First-principles data

We ran r²SCAN+rVV10 on rhombohedral CoNiCl₆ [R3m] and found that its theoretical bandgap is 0.00 eV.